Compound, System, Method, Remark, Result
α-aluminium oxide, "carbon at an interstitial site, net spin 0 μB at charge 0 and 1 μB at charge -1", HSE06, a lower electronic state was found; such values missed their lab check, "E_rel (q = 0, from the q = -1 geometry) 1.77 eV; Huang–Rhys S of the final charge state 0 after a vertical transition at the geometry of charge state -1 33; ħΩ (charge 0, 0/-1 configuration coordinate) 47 meV; E_rel (q = -1, from the q = 0 geometry) 1.74 eV; Huang–Rhys S of the final charge state -1 after a vertical transition at the geometry of charge state 0 31; ħΩ (charge -1, 0/-1 configuration coordinate) 48 meV"
gas-phase dissociation GeCl3(OEt) → GeCl2(OEt) + Cl, -, r2SCAN-D4//ωB97X-D3(BJ), not checked against measurements, D_0 3.78 eV